DFT results

ThSi2-type YSi2 (space group I41/amd, #141), dilute solid solution of indium
functional: r²SCAN
remark: it replaces Si; with a chemical potential of 0.0 eV for the replaced atom
heat of solution ΔH_sol from the pure element: 0.57 eV

rock-salt YAs (space group Fm-3m, #225), dilute solid solution of copper
functional: r²SCAN
remark: it replaces As; with a chemical potential of -3.63 eV for the replaced atom
heat of solution ΔH_sol from the pure element: 0.26 eV